CaMo2O7 (P21) / r2SCAN shifted to the HSE06 gap / real part of the refractive index at 589 nm with the electric field 33° off the a axis: 1.83 / 589 nm refractive index for polarization 22° off the c-axis: 1.87 / refractive index for 589 nm light polarised parallel to the b-axis: 1.87
ScMg₂In (No. 38) / r2SCAN / plasma frequency: 4.04 eV / rms Fermi velocity ⟨v_F²⟩^(1/2): 5.78 ×10⁵ m/s / ρ_0λ product: 18.4 ×10⁻¹⁶ Ω m² / smallest intraband plasma frequency: 3.60 eV / max. plasma freq.: 4.76 eV / ρλ product along the best axis: 14.1 ×10⁻¹⁶ Ω m²
NaTiSbO₅ (No. 15) / r2SCAN shifted to the HSE06 gap / real part of the refractive index at 589 nm with the electric field 19° off the a axis: 1.85 / 589 nm refractive index for polarization 42° off the c-axis: 1.88 / refractive index for 589 nm light polarised parallel to the b-axis: 1.92
Rh₈GeSb₂ (No. 71) / r2SCAN / rhodium 4d occupation number per atom: 8.3 / occupied Rh 4d band center relative to the Fermi level: -2.72 eV / germanium 4s occupation number per atom: 1.4 / occupied Ge 4s band center relative to the Fermi level: -9.64 eV / germanium 4p occupation number per atom: 2.7 / occupied Ge 4p band center relative to the Fermi level: -4.58 eV
K₃Mo₂O₆F₃ (No. 194) / r2SCAN / basal-plane hole effective mass: 2.9 mₑ / m*_h,∥c: 11 mₑ
SrPdF4 (I4/mcm) / r2SCAN / band gap pressure coefficient: 3.9 meV/GPa / computed ∂E_g/∂(ln V): -0.28 eV / computed slope of the minimum direct gap vs. ln(V/V_0): -0.28 eV / bulk modulus: 72.8 GPa
W₄Co₂C (No. 227) / r2SCAN (remark: metallic, and in good metals electrons carry most of the heat) / bulk/shear modulus ratio: 2.05 / speed of longitudinal sound waves: 5.77 km s⁻¹ / speed of sound (transverse waves): 3.14 km s⁻¹ / v_m: 3.50 km s⁻¹ / Debye temperature (Θ_D): 447 K / amorphous limit of the lattice thermal conductivity: 1.2 W/(m K)
LaCu₂GeP (No. 129) / r2SCAN / ħω_p (intraband, unscreened): 3.25 eV / lowest principal unscreened plasma frequency: 1.09 eV / lowest bulk plasmon energy: 14.93 eV / opaque-surface solar absorptance α_sol: 47 % / luminous transmittance of a 10 nm thick film: 23 % / hyperbolic window width: 0.31 eV
La2Ir3Si5 (Ibam) / r2SCAN / DOS(E_F): 0.36 per eV per atom
Pd₆AuIn₅ (No. 71) / r2SCAN / ΔE_f: -0.53 eV/atom
C15H11Cl2N3O2S (P-1) / r2SCAN+rVV10 / minimum hydrogen–nitrogen bond distance d_min: 1.02 Å / minimum carbon–hydrogen bond distance d_min: 1.08 Å / minimum carbon–oxygen bond distance d_min: 1.22 Å / minimum carbon–nitrogen bond distance d_min: 1.33 Å / C–C nearest-neighbor distance: 1.39 Å / minimum carbon–sulfur bond distance d_min: 1.68 Å
Tl₂SrSnCl₆ (No. 146) / r2SCAN+rVV10 / volume per atom: 31.4 Å³ per atom
Nb₆MoRu (No. 200) / r2SCAN / DOS(E_F): 0.88 per eV per atom
La₂Mg₃Pt₂Al (No. 8) / r2SCAN / aluminum 3p occupation number per atom: 2.5 / occupied Al 3p band center relative to the Fermi level: -2.53 eV
Zr₂TiPd₄As₄ (No. 6) / r2SCAN (remark: metallic, and in good metals electrons carry most of the heat) / bulk/shear modulus ratio: 2.48 / speed of longitudinal sound waves: 5.05 km s⁻¹ / speed of sound (transverse waves): 2.59 km s⁻¹ / v_m: 2.90 km s⁻¹ / Debye temperature (Θ_D): 330 K / amorphous limit of the lattice thermal conductivity: 0.84 W/(m K)
CaHf2N3 (Immm) / r2SCAN / average net Bader charge per Ca atom: 1.44 e / average net Bader charge per Hf atom: 2.13 e / average net Bader charge per N atom: -1.90 e